{"formula": "Pd2GeO6", "sg": "C2/m", "case": "electrons", "xc": "HSE06+SOC", "thermoelectric power at 900 K and a carrier density of 1e+18 cm⁻³ [uV/K]": -700, "thermoelectric power at 900 K and a carrier density of 1e+19 cm⁻³ [uV/K]": -502, "thermoelectric power at 900 K and a carrier density of 1e+20 cm⁻³ [uV/K]": -311, "thermoelectric power at 900 K and a carrier density of 1e+21 cm⁻³ [uV/K]": -160}
{"formula": "strontium tin oxide Sr4Sn4O11", "sg": "Pm, No. 6", "case": "CB electrons", "xc": "r²SCAN+SOC", "remark": "The undoped crystal's own electrons and holes change the coefficient by 10 μV/K or more up to 10¹⁹ per cm³ at 600 K and up to 10¹⁹ at 900 K, and the second set's often at heavier doping and lower temperature too. Those values hang on the gap, and on giving electrons and holes the same relaxation time. r2SCAN usually makes a gap too narrow. HSE06 gives these bands a gap of 0.64 eV", "thermoelectric power at 900 K and a carrier density of 1e+18 cm⁻³ [uV/K]": -147, "thermoelectric power at 900 K and a carrier density of 1e+19 cm⁻³ [uV/K]": -189, "thermoelectric power at 900 K and a carrier density of 1e+20 cm⁻³ [uV/K]": -140}
{"formula": "monoclinic ErNbO4", "case": "CB electrons", "xc": "hybrid DFT (HSE06)", "thermoelectric power at 900 K and a carrier density of 1e+18 cm⁻³ [uV/K]": -810, "thermoelectric power at 900 K and a carrier density of 1e+19 cm⁻³ [uV/K]": -612, "thermoelectric power at 900 K and a carrier density of 1e+20 cm⁻³ [uV/K]": -414, "thermoelectric power at 900 K and a carrier density of 1e+21 cm⁻³ [uV/K]": -220}
{"formula": "ZnSnSbP", "sg": "Cc", "case": "electrons", "xc": "r²SCAN+SOC", "remark": "The undoped crystal's own electrons and holes change the coefficient by 10 μV/K or more up to 10¹⁸ per cm³ at 900 K, and the second set's often at heavier doping and lower temperature too. Those values hang on the gap, and on giving electrons and holes the same relaxation time. r2SCAN usually makes a gap too narrow. HSE06 gives these bands a gap of 0.91 eV", "thermoelectric power at 900 K and a carrier density of 1e+18 cm⁻³ [uV/K]": -298, "thermoelectric power at 900 K and a carrier density of 1e+19 cm⁻³ [uV/K]": -381, "thermoelectric power at 900 K and a carrier density of 1e+20 cm⁻³ [uV/K]": -228, "thermoelectric power at 900 K and a carrier density of 1e+21 cm⁻³ [uV/K]": -110}
{"formula": "IrF3", "sg": "R-3c", "case": "holes", "xc": "r²SCAN+SOC", "remark": "The undoped crystal's own electrons and holes change the coefficient by 10 μV/K or more up to 10¹⁸ per cm³ at 900 K, and the second set's often at heavier doping and lower temperature too. Those values hang on the gap, and on giving electrons and holes the same relaxation time. r2SCAN usually makes a gap too narrow. HSE06 gives these bands a gap of 3.11 eV", "thermoelectric power at 900 K and a carrier density of 1e+18 cm⁻³ [uV/K]": 757, "thermoelectric power at 900 K and a carrier density of 1e+19 cm⁻³ [uV/K]": 638, "thermoelectric power at 900 K and a carrier density of 1e+20 cm⁻³ [uV/K]": 441, "thermoelectric power at 900 K and a carrier density of 1e+21 cm⁻³ [uV/K]": 245}
{"formula": "lanthanum indium oxide La3InO6", "sg": "Cmc21, No. 36", "case": "CB electrons", "xc": "HSE06+SOC", "thermoelectric power at 900 K and a carrier density of 1e+18 cm⁻³ [uV/K]": -559, "thermoelectric power at 900 K and a carrier density of 1e+19 cm⁻³ [uV/K]": -362, "thermoelectric power at 900 K and a carrier density of 1e+20 cm⁻³ [uV/K]": -177}
{"formula": "TmMgSn intermetallic", "sg": "I4/mmm, No. 139", "case": "p-type carriers", "xc": "r²SCAN+SOC", "remark": "The undoped crystal's own electrons and holes change the coefficient by 10 μV/K or more up to 10²⁰ per cm³ at 300 K, up to 10²¹ at 600 K and up to 10²¹ at 900 K, and the second set's often at heavier doping and lower temperature too. Those values hang on the overlap, and on giving electrons and holes the same relaxation time. r2SCAN can close a real gap. In the DFT code and without spin-orbit coupling, HSE06 gives these bands no gap", "thermoelectric power at 900 K and a carrier density of 1e+18 cm⁻³ [uV/K]": 3, "thermoelectric power at 900 K and a carrier density of 1e+19 cm⁻³ [uV/K]": 3, "thermoelectric power at 900 K and a carrier density of 1e+20 cm⁻³ [uV/K]": 4, "thermoelectric power at 900 K and a carrier density of 1e+21 cm⁻³ [uV/K]": 7}
{"formula": "strontium tin selenide Sr2SnSe3", "sg": "Immm, No. 71", "case": "CB electrons", "xc": "r²SCAN+SOC", "thermoelectric power at 900 K and a carrier density of 1e+18 cm⁻³ [uV/K]": -641, "thermoelectric power at 900 K and a carrier density of 1e+19 cm⁻³ [uV/K]": -443, "thermoelectric power at 900 K and a carrier density of 1e+20 cm⁻³ [uV/K]": -249, "thermoelectric power at 900 K and a carrier density of 1e+21 cm⁻³ [uV/K]": -75}
{"formula": "CuAuSe4", "sg": "P21/m", "case": "electrons", "xc": "r²SCAN+SOC", "remark": "The undoped crystal's own electrons and holes change the coefficient by 10 μV/K or more up to 10¹⁸ per cm³ at 300 K, up to 10¹⁹ at 600 K and up to 10²⁰ at 900 K, and the second set's often at heavier doping and lower temperature too. Those values hang on the gap, and on giving electrons and holes the same relaxation time. r2SCAN usually makes a gap too narrow. HSE06 gives these bands a gap of 0.52 eV", "thermoelectric power at 900 K and a carrier density of 1e+18 cm⁻³ [uV/K]": -44, "thermoelectric power at 900 K and a carrier density of 1e+19 cm⁻³ [uV/K]": -68, "thermoelectric power at 900 K and a carrier density of 1e+20 cm⁻³ [uV/K]": -149, "thermoelectric power at 900 K and a carrier density of 1e+21 cm⁻³ [uV/K]": -81}
{"formula": "ordered PbZr0.75Ti0.25O3", "sg": "I4mm, No. 107", "case": "p-type carriers", "xc": "HSE06+SOC", "thermoelectric power at 900 K and a carrier density of 1e+18 cm⁻³ [uV/K]": 642, "thermoelectric power at 900 K and a carrier density of 1e+19 cm⁻³ [uV/K]": 444, "thermoelectric power at 900 K and a carrier density of 1e+20 cm⁻³ [uV/K]": 251, "thermoelectric power at 900 K and a carrier density of 1e+21 cm⁻³ [uV/K]": 97}
{"formula": "orthorhombic perovskite CdF3K", "case": "CB electrons", "xc": "r²SCAN+SOC", "thermoelectric power at 900 K and a carrier density of 1e+18 cm⁻³ [uV/K]": -546, "thermoelectric power at 900 K and a carrier density of 1e+19 cm⁻³ [uV/K]": -350, "thermoelectric power at 900 K and a carrier density of 1e+20 cm⁻³ [uV/K]": -165}
{"formula": "BH10Li4N3", "sg": "I213, No. 199", "case": "CB electrons", "xc": "r²SCAN+SOC", "thermoelectric power at 900 K and a carrier density of 1e+18 cm⁻³ [uV/K]": -576, "thermoelectric power at 900 K and a carrier density of 1e+19 cm⁻³ [uV/K]": -379, "thermoelectric power at 900 K and a carrier density of 1e+20 cm⁻³ [uV/K]": -190, "thermoelectric power at 900 K and a carrier density of 1e+21 cm⁻³ [uV/K]": -34}
{"formula": "Ca5As3F", "sg": "I4/mcm", "case": "holes", "xc": "r²SCAN+SOC", "thermoelectric power at 900 K and a carrier density of 1e+18 cm⁻³ [uV/K]": 616, "thermoelectric power at 900 K and a carrier density of 1e+19 cm⁻³ [uV/K]": 422, "thermoelectric power at 900 K and a carrier density of 1e+20 cm⁻³ [uV/K]": 239, "thermoelectric power at 900 K and a carrier density of 1e+21 cm⁻³ [uV/K]": 91}
{"formula": "C6H8BKN4", "sg": "Cmc21, No. 36", "case": "p-type carriers", "xc": "r²SCAN+SOC", "remark": "The holes are so heavy that they may hop rather than move in bands, which the calculation assumes", "thermoelectric power at 900 K and a carrier density of 1e+18 cm⁻³ [uV/K]": 887, "thermoelectric power at 900 K and a carrier density of 1e+19 cm⁻³ [uV/K]": 689, "thermoelectric power at 900 K and a carrier density of 1e+20 cm⁻³ [uV/K]": 490, "thermoelectric power at 900 K and a carrier density of 1e+21 cm⁻³ [uV/K]": 292}
{"formula": "lead sulfide PbS", "sg": "Cmcm, No. 63", "case": "p-type carriers", "xc": "r²SCAN+SOC", "remark": "The undoped crystal's own electrons and holes change the coefficient by 10 μV/K or more up to 10¹⁸ per cm³ at 900 K, and the second set's often at heavier doping and lower temperature too. Those values hang on the gap, and on giving electrons and holes the same relaxation time. r2SCAN usually makes a gap too narrow. HSE06 gives these bands a gap of 1.29 eV", "thermoelectric power at 900 K and a carrier density of 1e+18 cm⁻³ [uV/K]": 621, "thermoelectric power at 900 K and a carrier density of 1e+19 cm⁻³ [uV/K]": 461, "thermoelectric power at 900 K and a carrier density of 1e+20 cm⁻³ [uV/K]": 272, "thermoelectric power at 900 K and a carrier density of 1e+21 cm⁻³ [uV/K]": 127}
{"formula": "lanthanum iridium oxide LaIrO3", "sg": "Pnma, No. 62", "case": "p-type carriers", "xc": "r²SCAN+SOC", "remark": "The undoped crystal's own electrons and holes change the coefficient by 10 μV/K or more up to 10¹⁹ per cm³ at 900 K, and the second set's often at heavier doping and lower temperature too. Those values hang on the gap, and on giving electrons and holes the same relaxation time. r2SCAN usually makes a gap too narrow. HSE06 gives these bands a gap of 2.16 eV", "thermoelectric power at 900 K and a carrier density of 1e+18 cm⁻³ [uV/K]": 104, "thermoelectric power at 900 K and a carrier density of 1e+19 cm⁻³ [uV/K]": 538, "thermoelectric power at 900 K and a carrier density of 1e+20 cm⁻³ [uV/K]": 374, "thermoelectric power at 900 K and a carrier density of 1e+21 cm⁻³ [uV/K]": 185}
{"formula": "silver tantalum vanadium sulfide Ag6TaVS8", "sg": "P-4m2, No. 115", "case": "p-type carriers", "xc": "r²SCAN+SOC", "remark": "The undoped crystal's own electrons and holes change the coefficient by 10 μV/K or more up to 10¹⁸ per cm³ at 900 K, and the second set's often at heavier doping and lower temperature too. Those values hang on the gap, and on giving electrons and holes the same relaxation time. r2SCAN usually makes a gap too narrow. HSE06 gives these bands a gap of 1.84 eV", "thermoelectric power at 900 K and a carrier density of 1e+18 cm⁻³ [uV/K]": 587, "thermoelectric power at 900 K and a carrier density of 1e+19 cm⁻³ [uV/K]": 527, "thermoelectric power at 900 K and a carrier density of 1e+20 cm⁻³ [uV/K]": 336, "thermoelectric power at 900 K and a carrier density of 1e+21 cm⁻³ [uV/K]": 147}
{"formula": "strontium oxide SrO3", "sg": "Aea2, No. 41", "case": "CB electrons", "xc": "HSE06+SOC", "thermoelectric power at 900 K and a carrier density of 1e+18 cm⁻³ [uV/K]": -676, "thermoelectric power at 900 K and a carrier density of 1e+19 cm⁻³ [uV/K]": -479, "thermoelectric power at 900 K and a carrier density of 1e+20 cm⁻³ [uV/K]": -286, "thermoelectric power at 900 K and a carrier density of 1e+21 cm⁻³ [uV/K]": -136}
{"formula": "Pb3SnTe4", "sg": "Pm-3m", "case": "electrons", "xc": "r²SCAN+SOC", "remark": "The undoped crystal's own electrons and holes change the coefficient by 10 μV/K or more up to 10¹⁹ per cm³ at 300 K, up to 10¹⁹ at 600 K and up to 10²⁰ at 900 K, and the second set's often at heavier doping and lower temperature too. Those values hang on the overlap, and on giving electrons and holes the same relaxation time. r2SCAN can close a real gap. HSE06 gives these bands no gap", "thermoelectric power at 900 K and a carrier density of 1e+18 cm⁻³ [uV/K]": -29, "thermoelectric power at 900 K and a carrier density of 1e+19 cm⁻³ [uV/K]": -53, "thermoelectric power at 900 K and a carrier density of 1e+20 cm⁻³ [uV/K]": -128}
{"formula": "BLa3O9W", "sg": "P63, No. 173", "case": "CB electrons", "xc": "r²SCAN+SOC", "remark": "The electrons are so heavy that they may hop rather than move in bands, which the calculation assumes", "thermoelectric power at 900 K and a carrier density of 1e+18 cm⁻³ [uV/K]": -761, "thermoelectric power at 900 K and a carrier density of 1e+19 cm⁻³ [uV/K]": -563, "thermoelectric power at 900 K and a carrier density of 1e+20 cm⁻³ [uV/K]": -364, "thermoelectric power at 900 K and a carrier density of 1e+21 cm⁻³ [uV/K]": -162}
{"formula": "half-Heusler PtSnTh", "case": "CB electrons", "xc": "HSE06+SOC", "thermoelectric power at 900 K and a carrier density of 1e+18 cm⁻³ [uV/K]": -402, "thermoelectric power at 900 K and a carrier density of 1e+19 cm⁻³ [uV/K]": -512, "thermoelectric power at 900 K and a carrier density of 1e+20 cm⁻³ [uV/K]": -323, "thermoelectric power at 900 K and a carrier density of 1e+21 cm⁻³ [uV/K]": -145}
{"formula": "barium tantalum oxide BaTa2O6", "sg": "Pmma, No. 51", "case": "CB electrons", "xc": "HSE06+SOC", "thermoelectric power at 900 K and a carrier density of 1e+18 cm⁻³ [uV/K]": -662, "thermoelectric power at 900 K and a carrier density of 1e+19 cm⁻³ [uV/K]": -464, "thermoelectric power at 900 K and a carrier density of 1e+20 cm⁻³ [uV/K]": -268, "thermoelectric power at 900 K and a carrier density of 1e+21 cm⁻³ [uV/K]": -94}
{"formula": "ordered Mg0.5Hg0.5Se", "sg": "Pmn21, No. 31", "case": "CB electrons", "xc": "HSE06+SOC", "thermoelectric power at 900 K and a carrier density of 1e+18 cm⁻³ [uV/K]": -390, "thermoelectric power at 900 K and a carrier density of 1e+19 cm⁻³ [uV/K]": -203, "thermoelectric power at 900 K and a carrier density of 1e+20 cm⁻³ [uV/K]": -72}
{"formula": "cubic perovskite CsF3Pb", "case": "p-type carriers", "xc": "r²SCAN+SOC", "thermoelectric power at 900 K and a carrier density of 1e+18 cm⁻³ [uV/K]": 506, "thermoelectric power at 900 K and a carrier density of 1e+19 cm⁻³ [uV/K]": 310, "thermoelectric power at 900 K and a carrier density of 1e+20 cm⁻³ [uV/K]": 137}
{"formula": "Ba2O21Ta6Te2", "sg": "C2/m, No. 12", "case": "CB electrons", "xc": "r²SCAN+SOC", "thermoelectric power at 900 K and a carrier density of 1e+18 cm⁻³ [uV/K]": -754, "thermoelectric power at 900 K and a carrier density of 1e+19 cm⁻³ [uV/K]": -556, "thermoelectric power at 900 K and a carrier density of 1e+20 cm⁻³ [uV/K]": -359, "thermoelectric power at 900 K and a carrier density of 1e+21 cm⁻³ [uV/K]": -169}
{"formula": "Bi6GeTe10", "sg": "R-3m, No. 166", "case": "CB electrons", "xc": "HSE06+SOC", "thermoelectric power at 900 K and a carrier density of 1e+18 cm⁻³ [uV/K]": -13, "thermoelectric power at 900 K and a carrier density of 1e+19 cm⁻³ [uV/K]": -39, "thermoelectric power at 900 K and a carrier density of 1e+20 cm⁻³ [uV/K]": -114}
{"formula": "AgAlSeTe", "sg": "I212121, No. 24", "case": "CB electrons", "xc": "r²SCAN+SOC", "thermoelectric power at 900 K and a carrier density of 1e+18 cm⁻³ [uV/K]": -417, "thermoelectric power at 900 K and a carrier density of 1e+19 cm⁻³ [uV/K]": -227, "thermoelectric power at 900 K and a carrier density of 1e+20 cm⁻³ [uV/K]": -87}
{"formula": "Ge-III", "case": "CB electrons", "xc": "HSE06+SOC", "thermoelectric power at 900 K and a carrier density of 1e+18 cm⁻³ [uV/K]": -527, "thermoelectric power at 900 K and a carrier density of 1e+19 cm⁻³ [uV/K]": -378, "thermoelectric power at 900 K and a carrier density of 1e+20 cm⁻³ [uV/K]": -227, "thermoelectric power at 900 K and a carrier density of 1e+21 cm⁻³ [uV/K]": -125}
{"formula": "ordered Mg0.25Hg0.25Cd0.5Se", "sg": "I-42m, No. 121", "case": "CB electrons", "xc": "HSE06+SOC", "thermoelectric power at 900 K and a carrier density of 1e+18 cm⁻³ [uV/K]": -383, "thermoelectric power at 900 K and a carrier density of 1e+19 cm⁻³ [uV/K]": -196, "thermoelectric power at 900 K and a carrier density of 1e+20 cm⁻³ [uV/K]": -68}
{"formula": "ordered InAs0.25P0.75", "sg": "P-43m, No. 215", "case": "p-type carriers", "xc": "r²SCAN+SOC", "remark": "The undoped crystal's own electrons and holes change the coefficient by 10 μV/K or more up to 10¹⁸ per cm³ at 900 K, and the second set's often at heavier doping and lower temperature too. Those values hang on the gap, and on giving electrons and holes the same relaxation time. r2SCAN usually makes a gap too narrow. HSE06 gives these bands a gap of 1.10 eV", "thermoelectric power at 900 K and a carrier density of 1e+18 cm⁻³ [uV/K]": 562, "thermoelectric power at 900 K and a carrier density of 1e+19 cm⁻³ [uV/K]": 474, "thermoelectric power at 900 K and a carrier density of 1e+20 cm⁻³ [uV/K]": 284, "thermoelectric power at 900 K and a carrier density of 1e+21 cm⁻³ [uV/K]": 121}
{"formula": "dysprosium chloride DyCl3", "sg": "Cmcm, No. 63", "case": "CB electrons", "xc": "r²SCAN+SOC", "thermoelectric power at 900 K and a carrier density of 1e+18 cm⁻³ [uV/K]": -659, "thermoelectric power at 900 K and a carrier density of 1e+19 cm⁻³ [uV/K]": -461, "thermoelectric power at 900 K and a carrier density of 1e+20 cm⁻³ [uV/K]": -267, "thermoelectric power at 900 K and a carrier density of 1e+21 cm⁻³ [uV/K]": -106}
{"formula": "wurtzite CuH", "case": "CB electrons", "xc": "HSE06+SOC", "thermoelectric power at 900 K and a carrier density of 1e+18 cm⁻³ [uV/K]": -616, "thermoelectric power at 900 K and a carrier density of 1e+19 cm⁻³ [uV/K]": -419, "thermoelectric power at 900 K and a carrier density of 1e+20 cm⁻³ [uV/K]": -226, "thermoelectric power at 900 K and a carrier density of 1e+21 cm⁻³ [uV/K]": -78}